With DFT-PBEsol, we obtain for one adsorbed tin atom at a step with a triangular microfacet (B type) on the (0001) surface of hafnium a distance to the closest Hf atom at the foot of the step of 2.92 angstrom and an absolute Hirshfeld spin magnetic moment at the base of the step of 0.00 μB.